Calculated properties

Compound, Case, Functional, Remark, ¹⁷O quadrupole coupling constant (C_Q) [MHz]
a-InGaZnO₄ at a low density of 5.53 g/cm³, "O atom (bonded to 1 In and 2 Ga; 3.27 Å from the defect) at interstitial H (charge -1; as a hydroxyl; nearest metals Zn at 2.3 Å, In at 2.5 Å, In at 2.6 Å, In at 3.0 Å and Ga at 3.5 Å)", HSE06 on r²SCAN geometries, "such values missed their lab check; a learned potential made the glass; metals trap two of the electrons, and in HSE06 such forms are almost never as stable as charge +1; includes a lasting rearrangement of the glass", 6.00